Computed values

With DFT-HSE06, we obtain for V_O with NH added, near the amorphous HfO<sub>2</sub>/amorphous In<sub>2</sub>O<sub>3</sub> interface (depth in a-In<sub>2</sub>O<sub>3</sub> = 0.6 Å, relative to interface 1) (remark: one site in one model; the glass itself may hold the carrier; includes a wider rearrangement of the stack; this method missed its lab check) a defect level (+2/0) above E<sub>V</sub> of a-In<sub>2</sub>O<sub>3</sub> of 1.74 eV.